Calculated properties

crystal	symmetry	functional	vibrational free energy at 50 K [meV per atom]	vibrational free energy at 100 K [meV per atom]	vibrational free energy at 200 K [meV per atom]	vibrational free energy at 298 K [meV per atom]	vibrational free energy at 600 K [meV per atom]	vibrational free energy at 1000 K [meV per atom]
monoclinic LiUNbO₆	P2₁/c, monoclinic	DFT (r2SCAN)	66	64	54	37	-53	-227